Simulation summary

DFT-PBE predicts that MnS3 in P21/m, monoclinic has a highest magnetic moment on any atom of 2.54 Bohr magnetons, a net magnetization of 0.00 T, an absolute value of the spin polarization at EF of 0.0 % and an energy gain of the FM state over the most stable alternative spin configuration of -5 meV per magnetic atom.
DFT-r2SCAN predicts that MnSbO4 in I41md has a highest magnetic moment on any atom of 3.41 Bohr magnetons, a net magnetization of 0.71 T, an absolute value of the spin polarization at EF of 100 % and an energy gain of the FM state over the most stable alternative spin configuration of 56 meV per magnetic atom.
DFT-r2SCAN gives Ba5Rh5Sn in P-6m2, hexagonal a highest magnetic moment on any atom of 0.47 Bohr magnetons, a net magnetization of 0.10 T, an absolute value of the spin polarization at EF of 77 % and an energy gain of the FM state over the most stable alternative spin configuration of 0.0 meV per magnetic atom.
r²SCAN+U predicts that Li2NiAuO4 in I4/mmm, tetragonal has a highest magnetic moment on any atom of 1.68 Bohr magnetons, a net magnetization of 0.00 T, an absolute value of the spin polarization at EF of 0.0 % and an energy gain of the FM state over the most stable alternative spin configuration of -46.7 meV per magnetic atom.
DFT-r2SCAN predicts that Hg2CoPt3Se6 in P-3m1, trigonal (remark: the magnetic order is undecided) has a highest magnetic moment on any atom of 0.21 Bohr magnetons, a net magnetization of 0.01 T, an absolute value of the spin polarization at EF of 14 % and an energy gain of the FM state over the most stable alternative spin configuration of 1 meV per magnetic atom.
r²SCAN+rVV10 gives CaLa3C in R-3m, rhombohedral a highest magnetic moment on any atom of 0.09 Bohr magnetons, a net magnetization of 0.03 T, an absolute value of the spin polarization at EF of 1 % and an energy gain of the FM state over the most stable alternative spin configuration of 24 meV per magnetic atom.
r²SCAN+U gives Li5V3O8 in C2, monoclinic (remark: the magnetic order is undecided) a highest magnetic moment on any atom of 1.36 Bohr magnetons, a net magnetization of 0.00 T and an energy gain of the FM state over the most stable alternative spin configuration of -7 meV per magnetic atom.
DFT-r2SCAN gives B2 GdCu a highest magnetic moment on any atom of 7.19 Bohr magnetons, a net magnetization of 0.00 T, an absolute value of the spin polarization at EF of 0.0 % and an energy gain of the FM state over the most stable alternative spin configuration of -52 meV per magnetic atom.